Simulation summary

Compound & Symmetry & expt. & Method & Result \\
\hline
LiCu2AsS4 & I-4 & - & HSEsol & net magnetization 0.00 μB per atom \\
ZrO₂ & Pbcn, #60 & ZrO2 (monoclinic, P21/c): formation enthalpy = -258.1 kcal/mol, or -3.731 eV/atom & r2SCAN & ΔE_f -3.71 eV per atom \\